DFT results

Q: What does r2SCAN give for tetragonal N2TeTh2 (space group I4/mmm, no. 139)?
A: The valence-band separation Ev1 − Ev2 is 0.00 eV.

Task: estimate the r2SCAN+rVV10 result for monoclinic C13H9FN2O4 (space group P21, no. 4).
Answer: valence-band separation Ev1 − Ev2 0.00 eV